Computed values

* a-InGaZnO4 cooled at a rate of 3 × 10¹² K/s, O atom (bonded to 1 In, 1 Ga and 1 Zn; 3.15 Å from the defect) at interstitial H (charge -1; as H on metal; nearest metals Zn at 1.7 Å, Ga at 1.8 Å, Ga at 3.0 Å, Zn at 3.3 Å and Ga at 3.3 Å): DFT-r2SCAN (remark: such values missed their lab check; a learned potential made the glass; usually not the lowest form at this charge; includes a lasting rearrangement of the glass) nuclear quadrupole coupling constant C_Q of ¹⁷O 5.19 MHz, EFG tensor asymmetry 0.38
* a-InGaZnO (In:Ga:Zn = 1:1:2), O atom (bonded to 1 Ga and 3 Zn at 1.83 to 2.00 Å), sample 3, generated by quenching, no defect introduced: HSE06 on r2SCAN geometries (remark: such values missed their lab check; a learned potential made the glass) nuclear quadrupole coupling constant C_Q of ¹⁷O 3.36 MHz
* a-InGaZnO (In:Ga:Zn = 2:1:2), O atom (bonded to 3 In at 2.09 to 2.24 Å), sample 3, generated by quenching, no defect introduced: DFT-r2SCAN (remark: such values missed their lab check; a learned potential made the glass; the sign means little, as η is near 1) nuclear quadrupole coupling constant C_Q of ¹⁷O 3.95 MHz, EFG tensor asymmetry 0.98
* a-InGaZnO (In:Ga:Zn = 3:1:2), O atom (bonded to 1 Ga and 2 Zn; to 1 In, 1 Ga and 2 Zn without the defect; 3.08 Å from the defect) at an O vacancy (charge 0; the missing O was bonded to 1 In, 1 Ga and 2 Zn; nearest metals In at 1.4 Å, Zn at 1.8 Å, Zn at 2.6 Å, Ga at 3.0 Å and Ga at 3.6 Å): HSE06 on r2SCAN geometries (remark: such values missed their lab check; a learned potential made the glass) nuclear quadrupole coupling constant C_Q of ¹⁷O 4.72 MHz